First-principles data

[HSE06 on r²SCAN+rVV10 geometries] Pca2₁ HfO2 with Al on 12.5% and Ta on 12.5% of the cation sites, zero stress, one Hf24Al4Ta4O64 SQS supercell, coherent switching, oxygen moving across the cation planes, Pbcm pathway (remark: not checked against measurements): switching barrier = 196.7 meV per formula unit
[HSE06 on r²SCAN+rVV10 geometries] Zn-doped polar orthorhombic ZrO2 (Pca2₁) with Zn on 3.12% of cation sites and charge-compensating vacancies on 1.56% of O sites, unstressed, a single quasi-random Zr31ZnO63 supercell, uniform P reversal in which polar and spacer layers trade places (remark: not checked against measurements): switching barrier = 36.7 meV per formula unit
[r²SCAN+rVV10] wurtzite Al0.67Sc0.33N with substitutional Ti (4.17% of cations) and substitutional C (4.17% of anions), fully relaxed, one Al30Sc16Ti2C2N46 SQS, uniform switching through the layered hexagonal (P6_3/mmc) structure (remark: not checked against measurements): switching barrier = 71.9 meV per formula unit, energy of the reversed state relative to the start, with the dopants left in place = 9.2 meV per formula unit, spontaneous polarization (half the charge switched along c) = 105.3 μC/cm²
[HSE06 on r²SCAN+rVV10 geometries] polar orthorhombic (Pca21) ZrO2 with Sc on 3.12% of the cation sites and F on 1.56% of the anion sites, stress-free, one quasi-random Zr31ScO63F cell, uniform polarization reversal with the polar and spacer layers swapping roles (remark: not checked against measurements; may be too low, as this method's own top may lie elsewhere; another path to the same state is lower): switching barrier = 52.1 meV per formula unit
[r²SCAN+rVV10] Sr-doped polar orthorhombic HfO2 (Pca2₁) with Sr on 3.12% of cation sites and charge-compensating vacancies on 1.56% of O sites, film orientation (001), biaxial strain +1%, one Hf31SrO63 SQS, switching path: uniform, via tetragonal (remark: not checked against measurements; the tetragonal structure is no minimum here, so the path may pass by others): switching barrier = 77.2 meV per formula unit, energy of the reversed state relative to the start, with the dopants left in place = 26.7 meV per formula unit, spontaneous polarization (half the charge switched along c) = 46.0 μC/cm²
[r2SCAN] wurtzite AlN with In on 33.3% of the cation sites, (0001) film at -1% biaxial strain, one quasi-random Al32In16N48 cell, lowest unconstrained path found for polarization reversal in 48 formula units (remark: not checked against measurements): switching barrier = 90.8 meV per formula unit
[HSE06 on r²SCAN+rVV10 geometries] cation–anion codoped Pca2₁ ZrO2 (Al on 3.12% of cation sites, F on 1.56% of anion sites), stress-free, one Zr31AlO63F SQS, homogeneous ferroelectric reversal along the tetragonal-mediated path (remark: not checked against measurements): switching barrier = 36.1 meV per formula unit
[r²SCAN+rVV10] Al-doped polar orthorhombic Hf0.5Zr0.5O2 (Pca2₁) with Al on 6.25% of cation sites and charge-compensating vacancies on 1.56% of O sites, film orientation (001), biaxial strain -2%, one Hf15Zr15Al2O63 SQS, switching path: uniform, via tetragonal (remark: not checked against measurements): switching barrier = 61.2 meV per formula unit, energy of the reversed state relative to the start, with the dopants left in place = 42.3 meV per formula unit, spontaneous polarization (half the charge switched along c) = 51.5 μC/cm²
[r2SCAN] wurtzite AlN alloyed with B at 6.25% of the cation sites, zero stress, one Al45B3N48 SQS supercell, best unconstrained minimum-energy path found for switching 48 f.u. (remark: not checked against measurements): switching barrier = 81.8 meV per formula unit
[LDA] Mg-doped polar orthorhombic ZrO2 (Pca2₁) with Mg on 3.12% of cation sites and charge-compensating vacancies on 1.56% of O sites, Zr31MgO63 SQS (one configuration), (001) film strained biaxially by -1%, collective polarization reversal, anions crossing the cation planes, Pbcm-mediated (remark: not checked against measurements): switching barrier = 129.6 meV per formula unit, energy of the reversed state relative to the start, with the dopants left in place = 0.0 meV per formula unit, spontaneous polarization (half the charge switched along c) = 65.4 μC/cm²
[PBEsol] wurtzite GaN alloyed with Dy at 25% of the cation sites, fully relaxed, one Ga36Dy12N48 SQS, uniform switching through the layered hexagonal (P6_3/mmc) structure (remark: not checked against measurements): switching barrier = 293.7 meV per formula unit, energy of the reversed state relative to the start, with the dopants left in place = 8.4 meV per formula unit, spontaneous polarization (half the charge switched along c) = 114.1 μC/cm²
[r²SCAN+rVV10] wurtzite GaN with Nd on 8.33% of the cation sites, stress-free, one quasi-random Ga44Nd4N48 cell, uniform polarization reversal through the layered hexagonal structure (remark: not checked against measurements): switching barrier = 431.6 meV per formula unit, energy of the reversed state relative to the start, with the dopants left in place = 0.9 meV per formula unit, spontaneous polarization (half the charge switched along c) = 126.8 μC/cm²